DFT results

cubic diamond (C), substitutional Y (Y_C), in the q = -1 charge state; DFT-r2SCAN; direction-independent on-site spring constant k of yttrium: 34.7 eV/Å²
monoclinic Ga2O3, Y dopant on a Ga site (Y_Ga), uncharged, at the octahedral gallium position; DFT-HSE06; smallest eigenvalue of the on-site force-constant matrix of Y: 14.6 eV/Å²; intermediate principal on-site spring constant k_mid of yttrium: 20.5 eV/Å²; maximum principal value of the onsite force-constant tensor Φ_ii of the yttrium atom: 24.0 eV/Å²
ZnInGaO4 in No. 160, Y dopant on a Ga site (Y_Ga), ordered structure, neutral charge state; DFT-r2SCAN; smallest eigenvalue of the on-site force-constant matrix of Y: 19.2 eV/Å²; intermediate principal on-site spring constant k_mid of yttrium: 21.9 eV/Å²; maximum principal value of the onsite force-constant tensor Φ_ii of the yttrium atom: 21.9 eV/Å²
zincite (ZnO), Y dopant on a Zn site (Y_Zn), in the q = +1 charge state; DFT-HSE06; smallest eigenvalue of the on-site force-constant matrix of Y: 16.1 eV/Å²; intermediate principal on-site spring constant k_mid of yttrium: 20.7 eV/Å²; maximum principal value of the onsite force-constant tensor Φ_ii of the yttrium atom: 20.7 eV/Å²